DFT results

Formula & Method & Remark & low-frequency dielectric constant \\
\hline
amorphous Si-B-O (cation ratio Si:B = 56:44) & r²SCAN & a learned potential made the glass & 3.721 \\
amorphous Al₃₃.₃Si₆.₈B₂.₆O₃₇.₃N₂₀.₁ & r²SCAN & a learned potential made the glass & 8.679 \\
amorphous Si-Ca-Ti-O (cation ratio Si:Ca:Ti = 55:37:8) & r²SCAN & a learned potential made the glass & 8.455 \\
amorphous La66Hf29Al5 oxide & r²SCAN & a learned potential made the glass & 23.531 \\